Compound  Symmetry  System  Theory  Remark  Result
CuPb5  P4/mmm  -  HSE06  doubtful: it includes the strain energy of another functional's geometry  formation energy from the elements 0.08 eV per atom
InSnO3  P-31m  -0.8% biaxial strain in the (0001) plane  PBEsol  -  cell volume per atom 16.9 Å3/atom
CdHg2ZnS4  Fmm2  -  MN15  -  calculated VBM–CBM gap 2.74 eV
Fe3B  I-42m  -3.6% biaxial strain in the (100) plane  HSE06  -  calculated VBM–CBM gap 0.00 eV
B4P3As  R3m  -  r2SCAN  -  softest optical mode frequency at q = 0 (negative if unstable) 143.7 cm-1; orientationally averaged electronic relative permittivity εr,∞ 8.889; polarization-averaged long-wavelength refractive index 2.982; double refraction (ne − no) 0.011
Sb2RuFeO6  Cm  -4.5% uniaxial strain along [100]  r2SCAN  -  cell parameter a 5.543 angstrom; lattice constant b 5.768 angstrom; lattice parameter c 8.209 angstrom; density 6.286 g cm⁻³; average nearest-neighbor distance 1.984 angstrom; shortest center-to-vertex distance in the Ru coordination polyhedron 2.007 angstrom
C5H10CdN4O4S2  P212121  at 2 GPa  r2SCAN+D3(BJ)  -  cell parameter a 8.045 angstrom; lattice constant b 9.159 angstrom; lattice parameter c 14.11 angstrom; density 2.342 g cm⁻³; average nearest-neighbor distance 1.206 angstrom; shortest center-to-vertex distance in the C coordination polyhedron 1.085 angstrom
Ge6H14O5  C2  at 3 GPa  HISS  -  calculated min. direct gap 4.988 eV
Ca2GdIn9  I4/mmm  -  SevenNet-l3i5 (machine-learned potential)  -  softest optical mode frequency at q = 0 (negative if unstable) 13.54 cm-1
Fe6GaTl  P4/mmm  -  LAK  -  electronic density of states near the Fermi level (within about 0.2 eV) 0.506 states/eV per atom; spin polarization near the Fermi level -42.66 %; highest spin moment of any atom 2.851 Bohr magnetons
CsKMnCl4Br2  I-4m2  -  PBEsol  -  highest spin moment of any atom 2.835 Bohr magnetons
ScTiRh2  P4/mmm  -  vdW-DF-cx  -  electronic density of states near the Fermi level (within about 0.2 eV) 0.720 states/eV per atom; average Fermi velocity 3.417 10⁵ m/s